amorphous InGaZnO4, In atom (with a share of the trapped electrons; neighbours O at 2.12, 2.18, 2.26 and 2.31 Å; nearest metal In at 2.84 Å; 2.08 Å from the defect) at an O vacancy (charge 0; the missing O was bonded to 2 In, 1 Ga and 1 Zn; nearest metals In at 2.0 Å, In at 2.1 Å, Ga at 2.4 Å, Zn at 2.4 Å and In at 3.2 Å)
functional: r2SCAN
remark: a learned potential made the glass
additional s electron count in the atom's sphere compared with its defect-free value: 0.13

(10-10) surface of AlN with one NH<sub>2</sub> group bonded to each outermost aluminum and one hydrogen atom to each outermost nitrogen, band of the Al-N stretch of NH2 bonded to Al (mixed with the rock of NH2 bonded to Al; motion of the slab's own bonds; the higher in wavenumber of 2 such; one mode per cell) at the reacting site before the step N-H* + MoO2Cl2 → N-MoO2Cl* + HCl, lateral cell size 0.9 nm²
functional: PBEsol
ν̃_harm: 750 cm-1